When the reaction La* + 3 F* + 2 CH3CN(g) → La vacancy + LaF3(CH3CN)2(g) at a top La atom (originally bonded to 9 F) on LaF3(0001) (1.33 nm² cell) is calculated with rev-vdW-DF2//r2SCAN+rVV10 (remark: not checked against measurements), the overall reaction energy per atom removed is 3.87 eV.

When hydrolysis of the Si–O bond in the SiO2 cluster model SiF3-OSi(OH)3 by H2O in aqueous solution (pure water, 2 explicit water molecules added, via the associative pathway) is calculated with ωB97M-V/SMD//B3LYP-D4 (remark: this method missed its lab check), the relative free energy ΔG of the adduct INT3 at 25 °C with the separated reactants as reference is 24.9 kJ mol⁻¹, the ΔG_TS4 relative to the sum of the isolated reactants (Si-O scission, T = 25 °C) is 34.4 kJ mol⁻¹ and the G(product complex) − G(separated reactants) at 25 °C is 17.6 kJ mol⁻¹.

We ran r2SCAN with semicore states on an In atom (bonded to 7 O at 2.16 to 2.49 Å) in In-Zn-O in the amorphous phase (In:Zn at. ratio 1:2) (pristine structure from quench run 3) (remark: such values missed their lab check, which had only other elements; a learned potential made the glass) and found that its quadrupole coupling constant C_Q of ¹¹⁵In is 119 MHz.

When Mo migration by the interstitial mechanism in Ta2AlC (P63/mmc) is calculated with PBEsol on r2SCAN geometries (remark: not checked against measurements), the migration energy in the (001) plane is 0.99 eV, the Em (3D), upper bound is 8.40 eV and the formation energy of the highest transition state for Mo migration, referenced to bulk Mo is 3.78 eV.

We ran DFT-r2SCAN on a Ge substitutional on P in cubic Ga3AlP4 (P-43m) (ordered phase of the alloy) (remark: the spin is unsure) and found that its no. of unpaired electrons for defect charge +1 is 2, its no. of unpaired electrons for defect charge 0 is 1, its no. of unpaired electrons for defect charge -1 is 0.0, its on-site magnetic moment of Ge in the +1 charge state, integrated over the PAW sphere is 0.40 μ_B and its on-site magnetic moment of Ge in the 0 charge state, integrated over the PAW sphere is 0.21 μ_B.

When a vanadium substitutional on Si neighboring interstitial C in 4H-SiC (4H polytype, charge 0, spin 1/2, on the quasi-cubic site of Si, about Cs symmetry, nucleus: Si with 4 C at 1.85 to 1.89 Å, 3.33 Å from the atom with the most spin, mean of 2 alike) is calculated with r2SCAN on HSE06 geometries (remark: the isotropic part lacks core polarization), the isotropic HFCC of ²⁹Si is -88.2 MHz and the anisotropic part b of the silicon-29 hyperfine interaction (where A∥ = a + 2b) is -8.17 MHz.

We ran r2SCAN+rVV10 on the ligand transfer F* + TiCl4 → Cl* + TiFCl3, which hands Cl to a top Sc atom (originally bonded to 6 F) on ScF3(100) surface at a six-coordinate site (lateral cell area of 1.62 nm²) and found that its Bader charge of the reacting Sc at the TS is 2.27 e, its Bader charge of the reacting F at the TS is -0.67 e, its Bader charge of the reacting Ti at the TS is 2.13 e and its Bader charge of the reacting Cl at the TS is -0.72 e.

We ran DD-r2SCAN on an In substitutional on Hf neighboring an interstitial H atom in monoclinic HfO2 (most favourable atomic arrangement for each defect charge) (remark: the pair may not be bound; not checked against measurements) and found that its defect relaxation volume in charge state -2 at EF = E_VBM is 9.7 Å³, its charge-state -2 relaxation volume, Fermi level pinned to the conduction band edge is 7.2 Å³, its ∂E^f/∂ε_biax, (001) plane, tensile ε > 0, q = -2, EF = VBM is -163 meV/% and its formation energy change per unit tensile strain under [100] uniaxial stress, q = -2, EF at the valence band maximum is -172 meV/%.